DFT results

crystal  space group  functional  isotropic shear modulus [GPa]  isotropic Young's modulus [GPa]  isotropic Poisson's ratio  elastic constant C11 [GPa]  elastic constant C12 [GPa]  elastic constant C13 [GPa]  experimental value
BaMgF4  Cmc21  BLYP  27.4  70.5  0.289  118  32.4  60.1  shear modulus = 33.18 GPa (orthorhombic, 293 K, Hill average of single-crystal constants, ultrasonic pulse), Poisson's ratio = 0.269 (orthorhombic, 293 K, Hill average of single-crystal constants, ultrasonic pulse)